Calculated properties

MgScTa (space group I4mm) was studied in RPA@r2SCAN, where its formation energy per atom equals 0.14 eV atom⁻¹.

PtCuGaAl (space group F-43m) was studied in mBEEF, where its formation energy per atom equals -0.61 eV atom⁻¹.

Within vdW-DF3-opt1, Pd5P (space group Cmme) is found to have a formation energy per atom of -0.13 eV atom⁻¹.

ordered TaAs0.5P0.5 (space group Imm2) (17% unlike-species pairs, Imm2 ordering) was studied in LDA (remark: doubtful: it includes the strain energy of another functional's geometry), where its formation energy per atom equals -0.79 eV atom⁻¹.

Within r²SCAN, WTiV2O8 (space group Cm) is found to have a formation energy per atom of -2.70 eV atom⁻¹.

Li2BrI (space group P4/mmm) was studied in HSE06, where its formation energy per atom equals -1.52 eV atom⁻¹.

Zr2Cu3AgSi4 (space group C222) was studied in revTPSS (remark: doubtful: it includes the strain energy of another functional's geometry), where its formation energy per atom equals -0.46 eV atom⁻¹.

Within r²SCAN, La4Co4AlGa (space group C2) is found to have a formation energy per atom of -0.16 eV atom⁻¹.